First-principles data

[PET-OMAD-S (machine-learned potential)] In₄SbPAs₂ (space group Pm, no. 6): excess enthalpy over a mechanical mixture of R3m In₂PAs and R3m In₂SbAs = 11.91 meV/atom